r2SCAN run on a-InGaZnO4 obtained at a quenching rate of 3 K ps⁻¹, Zn atom (bonded to 4 O; to 5 O without the defect; 3.33 Å from the defect) at interstitial H (charge +1; as a hydroxyl; nearest metals Ga at 2.3 Å, Ga at 2.7 Å, In at 2.8 Å, Zn at 2.9 Å and In at 3.0 Å) (remark: not checked against measurements; a learned potential made the glass; includes a lasting rearrangement of the glass; without the cell's charged background, about 0.2 eV higher per unit of positive charge; with the core hole its sign may differ) finished: Zn 1s binding energy shift in the initial-state approximation, relative to the Zn mean in the pristine film = -0.24 eV, change in the atom's initial-state Zn 1s binding energy on introducing the defect = -0.23 eV